Simulation summary

- trigonal MnCd2Te3 (space group P3m1, no. 156), temperature: 300, mass of: Mn, mass: 112.4: Boltzmann equation in the hybrid HSE06, with Mn's mass set to 112.4 (remark: without scattering by spins) lattice thermal conductivity along the b axis at 300 K from the Boltzmann transport equation in HSE06 with the atomic mass of one element changed 6.30 W m-1 K-1, c-axis κL at 300 K (HSE06, phonon BTE, one element's mass modified) 5.98 W m-1 K-1
- rhombohedral PdNiF6 (space group R-3, no. 148), temperature: 300, grain: 20, mass of: F, mass: 76.0: Boltzmann equation in the hybrid HSE06, with F's mass set to 76 (remark: without scattering by spins) lattice thermal conductivity along the b axis at 300 K from the Boltzmann transport equation in HSE06 with the atomic mass of one element changed 4.23 W m-1 K-1, c-axis κL at 300 K (HSE06, phonon BTE, one element's mass modified) 6.00 W m-1 K-1, average lattice thermal conductivity at 300 K for a grain size of 20 nm (BTE, HSE06, atomic mass of one element changed) 2.10 W m-1 K-1
- orthorhombic Pt3CoO6 (space group Cmmm, no. 65), temperature: 300, mass of: O, mass: 64.0: Boltzmann equation in the hybrid HSE06, with O's mass set to 64 (remark: without scattering by spins) lattice thermal conductivity along the b axis at 300 K from the Boltzmann transport equation in HSE06 with the atomic mass of one element changed 13.05 W m-1 K-1, c-axis κL at 300 K (HSE06, phonon BTE, one element's mass modified) 27.18 W m-1 K-1